Calculated properties

* w-AlN, manganese at the aluminum position (MnAl), charge -1, spin 5/2, about C3v symmetry, nucleus: N with 3 Al at 1.84 to 1.85 Å and 1 Mn at 2.08 Å, 2.08 Å from the atom with the most spin: r²SCAN on HSE06 geometries (remark: in a test radical the isotropic part was over 25% off the all-electron value) ¹⁴N Fermi contact hyperfine constant 1.95 MHz, ¹⁴N dipolar HFCC A_dip (A∥ = A_iso + 2A_dip) 0.27 MHz
* α-GaN, chromium at the gallium position (CrGa), charge -1, spin 2, about C3v symmetry, nucleus: N with 3 Ga at 1.89 to 1.91 Å and 1 Cr at 2.10 Å, 2.1 Å from the atom with the most spin, mean of 3 alike: hybrid DFT (HSE06) ¹⁴N Fermi contact hyperfine constant -0.15 MHz, ¹⁴N dipolar HFCC A_dip (A∥ = A_iso + 2A_dip) -0.33 MHz, ¹⁴N nuclear quadrupole coupling constant -1.67 MHz, electric field gradient asymmetry parameter 0.24, Voronoi spin population of the atom 0.047 electrons
* c-BN, defect pair of a hydrogen interstitial defect and a hydrogen interstitial defect (Hᵢ–Hᵢ), charge +1, spin 1/2, about C3v symmetry, nucleus: N with 4 B at 1.56 to 1.61 Å and 1 H at 1.68 Å, 1.68 Å from the atom with the most spin, mean of 3 alike: DD-PBE0 on HSE06 geometries (remark: this charge is never the stable one) ¹⁴N Fermi contact hyperfine constant 15.4 MHz, ¹⁴N dipolar HFCC A_dip (A∥ = A_iso + 2A_dip) 3.90 MHz, ¹⁴N nuclear quadrupole coupling constant -0.58 MHz, Voronoi spin population of the atom 0.063 electrons